Relaxed structures from a DFT study of these cases:
- Mo(CO)6 adsorbed on a full inhibitor layer of (dimethylamino)dimethyl(octyl)silane (bound by SiMe2(nOct)(NMe2) → SiC12H28N* + ½ H2; 1.1 per nm²) on bare TiN(100)
- the reaction Mo(CO)6 → Mo(CO)5* + CO* at a full inhibitor layer of (dimethylamino)dimethyl(octyl)silane (bound by SiMe2(nOct)(NMe2) → SiC12H28N* + ½ H2; 1.1 per nm²) on bare TiN(100)
- Mo(CO)6 adsorbed on a full inhibitor layer of (dimethylamino)dimethyl(octyl)silane (bound by SiMe2(nOct)(NMe2) → SiC12H28N* + ½ H2; 1.1 per nm²), less one molecule per cell, on bare TiN(100)

They can include metastable forms and reference structures, such as a clean host or a free molecule. Learned potentials proposed many of the starting structures, and made any amorphous part.

A slab (C12H28N81SiTi80), relaxed in r2SCAN+rVV10 with the first 80 atoms held:
202
Lattice="13.3585 0 0 0 13.3585 0 0 0 25" pbc="T T F"
N 0 0 6
N 6.679 0 6
Ti 4.676 0.668 6
Ti 11.355 0.668 6
N 2.672 1.336 6
N 9.351 1.336 6
Ti 0.668 2.004 6
Ti 7.347 2.004 6
N 5.343 2.672 6
N 12.023 2.672 6
Ti 3.34 3.34 6
Ti 10.019 3.34 6
N 1.336 4.008 6
N 8.015 4.008 6
Ti 6.011 4.676 6
Ti 12.691 4.676 6
N 4.008 5.343 6
N 10.687 5.343 6
Ti 2.004 6.011 6
Ti 8.683 6.011 6
N 0 6.679 6
N 6.679 6.679 6
Ti 4.676 7.347 6
Ti 11.355 7.347 6
N 2.672 8.015 6
N 9.351 8.015 6
Ti 0.668 8.683 6
Ti 7.347 8.683 6
N 5.343 9.351 6
N 12.023 9.351 6
Ti 3.34 10.019 6
Ti 10.019 10.019 6
N 1.336 10.687 6
N 8.015 10.687 6
Ti 6.011 11.355 6
Ti 12.691 11.355 6
N 4.008 12.023 6
N 10.687 12.023 6
Ti 2.004 12.691 6
Ti 8.683 12.691 6
Ti 0 0 8.112
Ti 6.679 0 8.112
N 4.676 0.668 8.112
N 11.355 0.668 8.112
Ti 2.672 1.336 8.112
Ti 9.351 1.336 8.112
N 0.668 2.004 8.112
N 7.347 2.004 8.112
Ti 5.343 2.672 8.112
Ti 12.023 2.672 8.112
N 3.34 3.34 8.112
N 10.019 3.34 8.112
Ti 1.336 4.008 8.112
Ti 8.015 4.008 8.112
N 6.011 4.676 8.112
N 12.691 4.676 8.112
Ti 4.008 5.343 8.112
Ti 10.687 5.343 8.112
N 2.004 6.011 8.112
N 8.683 6.011 8.112
Ti 0 6.679 8.112
Ti 6.679 6.679 8.112
N 4.676 7.347 8.112
N 11.355 7.347 8.112
Ti 2.672 8.015 8.112
Ti 9.351 8.015 8.112
N 0.668 8.683 8.112
N 7.347 8.683 8.112
Ti 5.343 9.351 8.112
Ti 12.023 9.351 8.112
N 3.34 10.019 8.112
N 10.019 10.019 8.112
Ti 1.336 10.687 8.112
Ti 8.015 10.687 8.112
N 6.011 11.355 8.112
N 12.691 11.355 8.112
Ti 4.008 12.023 8.112
Ti 10.687 12.023 8.112
N 2.004 12.691 8.112
N 8.683 12.691 8.112
N 0.004 0 10.237
N 6.681 0.005 10.235
Ti 4.682 0.684 10.235
Ti 11.363 0.667 10.221
N 2.677 1.339 10.244
N 9.351 1.337 10.237
Ti 0.673 2.003 10.225
Ti 7.344 2.035 10.217
N 12.018 2.673 10.241
Ti 3.359 3.342 10.242
Ti 9.997 3.348 10.227
N 1.339 4.007 10.239
Ti 6.025 4.657 10.226
Ti 12.685 4.674 10.224
N 4.011 5.342 10.237
N 10.683 5.342 10.248
Ti 2.002 6.01 10.224
Ti 8.675 5.985 10.227
N 6.679 6.678 10.238
N 13.355 6.678 10.241
Ti 4.67 7.34 10.227
Ti 11.35 7.346 10.224
N 2.669 8.014 10.239
N 9.348 8.009 10.241
Ti 0.667 8.682 10.223
Ti 7.352 8.688 10.221
N 5.344 9.348 10.239
N 12.021 9.35 10.241
Ti 3.341 10.018 10.22
Ti 10.019 10.022 10.224
N 1.337 10.686 10.241
N 8.015 10.688 10.237
Ti 6.01 11.352 10.219
Ti 12.69 11.355 10.225
N 4.01 12.027 10.242
N 10.689 12.024 10.236
Ti 2.005 12.692 10.224
Ti 8.684 12.688 10.224
N 5.346 2.673 10.255
N 8.013 4.008 10.254
Ti 0.001 -0.001 12.233
Ti 2.679 1.337 12.239
Ti 9.362 1.334 12.222
Ti 12.026 2.669 12.232
Ti 1.33 4.004 12.229
Ti 10.679 5.34 12.244
Ti 3.996 5.351 12.248
Ti 6.682 6.687 12.222
Ti 13.354 6.679 12.234
Ti 2.669 8.018 12.232
Ti 9.351 8.018 12.231
Ti 5.343 9.352 12.232
Ti 12.022 9.35 12.234
Ti 1.336 10.687 12.233
Ti 8.015 10.687 12.231
Ti 4.009 12.021 12.233
Ti 10.687 12.02 12.236
Ti 6.678 13.349 12.222
N 7.365 1.981 12.285
Ti 5.366 2.681 12.348
N 5.994 4.702 12.305
N 4.683 0.665 12.395
N 11.359 0.667 12.38
N 0.669 2.004 12.384
N 3.339 3.34 12.392
N 10.018 3.334 12.399
N 12.688 4.673 12.392
N 1.995 6.014 12.385
N 8.678 6.013 12.397
N 11.352 7.346 12.392
N 4.676 7.356 12.386
N 0.666 8.684 12.39
N 7.348 8.684 12.388
N 3.339 10.02 12.39
N 10.017 10.016 12.389
N 6.012 11.353 12.39
N 12.692 11.352 12.388
N 2.006 12.69 12.391
N 8.686 12.693 12.384
Ti 8.008 3.996 12.452
H 7.395 1.247 14.531
H 3.222 4.991 14.506
N 6.077 2.874 14.638
C 7.291 3.787 14.575
H 4.867 5.701 14.62
H 3.619 1.535 14.791
H 10.499 11.564 14.775
H 12.589 12.899 14.842
H 1.401 0.632 14.928
H 6.987 4.798 14.878
H 10.377 0.697 15.045
H 5.734 0.802 14.996
H 12.678 2.03 15.045
H 1.692 3.12 15.038
H 8.205 12.515 15.028
C 6.521 1.551 15.114
C 4.107 5.111 15.142
H 8.013 3.446 15.331
C 3.48 2.103 15.725
Si 4.783 3.463 15.718
C 10.186 12.016 15.732
C 12.291 0.035 15.781
C 10.772 0.06 15.848
C 1.145 1.198 15.836
H 8.304 10.931 15.8
C 8.671 11.96 15.844
C 12.993 1.384 15.877
C 1.998 2.461 15.862
H 3.784 5.717 15.993
H 6.838 1.573 16.166
H 3.745 1.396 16.521
H 10.64 11.378 16.499
H 12.67 12.742 16.578
H 1.446 0.554 16.673
H 10.447 0.514 16.792
H 12.696 1.899 16.798
H 1.814 3.021 16.787
H 8.331 12.392 16.788
C 5.444 3.717 17.451
H 6.208 4.497 17.475
H 5.876 2.809 17.877
H 4.629 4.031 18.11
